Q: What does DFT (LDA) give for CaIn2Se4 in I422?
A: The directionally averaged hole effective mass (harmonic mean) is 0.521 m0.

Task: estimate the DFT (r2SCAN) result for cubic Ba3SiO5 in P-43m (remark: doubtful).
Answer: directionally averaged hole effective mass (harmonic mean) 1.036 m0